First-principles data

| Crystal | System | Theory | Remark | Result |
|---|---|---|---|---|
| O at an interstitial site in amorphous In-Ga oxide (In:Ga = 2:1 at. ratio) | at a site where it rests at charge 0 as a peroxide ion, with O bonded to Ga at 1.96 Å, Ga at 2.23 Å, and O bonded to Ga at 1.96 Å, In at 2.28 Å, Fermi level at the conduction band minimum, against ½O2 | HISS | a learned potential made the glass; not checked against measurements, and a related check on crystals missed; a single hole may be bound too weakly; one site in one model | E_f (q = -1) 0.23 eV |
| H⁺ fragment ion production via e⁻ + SiH(NH2)3 → Si(NH2)3 + H⁺ + 2e⁻ in the gas phase | - | B2GP-PLYP-D3(BJ)//ωB97X-D3(BJ) | not checked against measurements | thermochemical threshold at 0 K 17.55 eV |
| MoO(PhEt) adsorbed on Mo(110) | PhEt: ethylbenzene | rev-vdW-DF2 | this method missed its lab check | formation energy relative to Mo(s), CH4(g), H2O(g) and H2(g) 4.28 eV |
| otherwise H-covered Si(001)-2×1 | reaction SiH3CH3(g) → SiH2CH3* + H* (dissociative adsorption; SiH2CH3 goes to the Ge atom and H to the Si atom) at the two atoms of one dimer (bare Si and bare Ge), 2.36 nm² cell | transition-state theory on HSE06-D3(BJ)//r2SCAN+rVV10 | r2SCAN+rVV10 missed its lab check on barriers | log10 of the rate in s⁻¹ per unoccupied site for gas-phase reactant at 1 Torr crossing the barrier at 400 °C 3.3; log10 of the rate in s⁻¹ per unoccupied site for gas-phase reactant at 1 Torr crossing the barrier at 600 °C 2.9; log10 of the rate in s⁻¹ per unoccupied site for gas-phase reactant at 1 Torr crossing the barrier at 800 °C 2.8; log10 of the rate in s⁻¹ per unoccupied site for gas-phase reactant at 1 Torr crossing the barrier at 1000 °C 2.7; log₁₀ of the first-order rate constant for reaction from the adsorbed state, in s⁻¹, at 400 °C 9.4; log₁₀ of the first-order rate constant for reaction from the adsorbed state, in s⁻¹, at 600 °C 9.9 |